Calculated properties

- AuTaO4 (P21/c): DFT (r2SCAN) computed minimum direct band gap 1.87 eV
- tetragonal YTh<sub>2</sub>O<sub>2</sub>Se<sub>3</sub> (No. 139): DFT (r2SCAN) density ρ 7.79 g/cm^3, E<sub>hull</sub> (compound itself excluded from the hull) 34 meV per atom, cohesion energy 6.55 eV per atom, density of states at the Fermi level 0.29 per eV per atom